First-principles data

PET-OMat-S+D3(BJ) (machine-learned potential) run on trigonal ZrSn₃SSe₇ in P3m1, No. 156 finished: V/N = 25 Å³ per atom
GFN1-xTB (tight binding) run on rhombohedral GeC in R3̄m, No. 166, (0001) biaxial strain, ε = -1.5% finished: V/N = 13 Å³ per atom